At the r2SCAN level, K2SnCl2I4 in C2/m shows a ρ of 3.774 g/cm³, a mean NN distance of 2.812 Å, a unit-cell parameter a of 13.13 Å, a cell parameter along the b axis of 8.131 Å, a lattice parameter c of 8.114 Å and an angle β between the conventional lattice vectors a and c of 128.0 °.
According to BEEF-vdW, KSbTe$_2$ in P4mm (remark: without LO-TO splitting) has an ω$_{max}$(Γ) of 198 cm-1.
At the AM05 level, Cu$_2$MgO$_4$ in I4$_1$/a shows a formation energy of -1.09 eV per atom.
According to PET-MAD-S 1.6 (machine-learned potential), AlGaO$_2$ in R$\bar{3}$m (-1.2% [1$\bar{1}$00] uniaxial strain) has a lowest optical phonon frequency at Γ (imaginary shown as negative) of 146.8 cm-1.
At the r2SCAN level, Na2CuAs in Cmcm shows a lowest optical phonon frequency at Γ (imaginary shown as negative) of 96.40 cm-1.
According to r2SCAN, PtGeSi in P4/nmm has an e-ph resistivity at room temperature (I ∥ ab) of 21.60 micro-ohm cm, a phonon-limited resistivity along the c axis at room temperature of 18.98 micro-ohm cm, a λ$_e$-ph of 0.587 and a conduction-electron mean free path at room temperature of 7.319 nm.
At the HSE06 level, AgPt$_2$Y in I4/mmm shows a theoretical band gap of 0.00 eV.
At the PBEsol level, WTaCN in Pm (remark: doubtful) shows a λ$_e$-ph of 0.094 and a conduction-electron mean free path at room temperature of 39.64 nm.
According to sX-LDA, PuCl3 in P63/m (+1.5% biaxial strain in the (0001) plane) has a highest spin moment of any atom of 5.000 μ_B.
According to r2SCAN, ZrBi$_2$PbO$_6$ in R3 has an atomic volume of 15.8 Å³/atom.
According to r2SCAN, Cu$_5$Ge in R32 (biaxial ε$_∥$ = +2.4%, (0001) plane) has a lowest optical phonon frequency at Γ (imaginary shown as negative) of 106.7 cm-1.
At the RPA@r2SCAN level, Hf2MnPd in Fm-3m (remark: doubtful: it includes the strain energy of another functional's geometry) shows a formation energy of -0.36 eV per atom.
At the r2SCAN level, GaIrTaLi in F$\bar{4}$3m shows a Tr(κ$_L$)/3 at room temperature of 26.54 W/(m K) and an orientation-averaged phonon thermal conductivity at room temperature for isotopically pure material of 27.25 W/(m K).
At the PBEsol level, CuIrBa$_2$ in R3m (remark: doubtful) shows a ⟨v$_F$⟩ of 2.760 10⁵ m/s.
At the r2SCAN50 level, Rb2NaAgTiSe4 in C222 shows a theoretical band gap of 4.79 eV.
According to HSE06, Ir$_3$Mn in P2/m has an atomic volume of 14.1 Å³/atom.
At the PET-OMat-S (machine-learned potential) level, Co$_7$Rh in Fm$\bar{3}$m shows an atomic volume of 11.4 Å³/atom.
At the PBEsol level, Pb$_2$AlYMg in P3m1 (remark: without LO-TO splitting) shows an ω$_{max}$(Γ) of 228 cm-1.
According to r2SCAN+rVV10, 1T-germanium diiodide (biaxial ε$_∥$ = +1.5%, (0001) plane) (remark: without LO-TO splitting) has an ω$_{max}$(Γ) of 169 cm-1.
According to r2SCAN+D3(BJ)-ATM, Ge3P4 in P31c (remark: doubtful: it includes the strain energy of another functional's geometry) has a formation energy of 0.16 eV per atom.
According to r2SCAN0, YRhTe in F-43m (-2.4% biaxial strain in the (111) plane) has a theoretical direct band gap of 1.630 eV.
According to r2SCAN, Ca$_5$B$_3$O$_9$F in Cm (+0.75% [010] uniaxial strain) has a static dielectric constant of 10.6.
According to r2SCAN, MoZrGe$_2$Si$_2$ in C2/m has an atomic volume of 15.9 Å³/atom.
According to LDA, CaCdGe in P4/nmm has an atomic volume of 22.4 Å³/atom.